First-principles data

1. non-crystalline InGaZnO4, O atom (bonded to 2 In, 1 Ga and 1 Zn; 3.85 Å from the defect) at interstitial H (charge +1; as a hydroxyl; nearest metals Zn at 2.3 Å, Zn at 2.4 Å, Zn at 2.5 Å, In at 2.5 Å and In at 2.7 Å): HSE06 on r2SCAN geometries (remark: such values missed their lab check; a learned potential made the glass) ¹⁷O quadrupolar coupling constant C_Q -1.68 MHz